DFT results

Q: What does r2SCAN + SOC give for CdZnS2 [Pmn21]?
A: The r2SCAN+SOC band gap is 1.98 eV.

Task: estimate the DFT-r2SCAN result for BaCuF5 [Immm].
Answer: 44 component of the elastic stiffness tensor in Voigt notation 9.0 GPa, 55 component of the elastic stiffness tensor in Voigt notation 14.5 GPa and 66 component of the elastic stiffness tensor in Voigt notation 29.6 GPa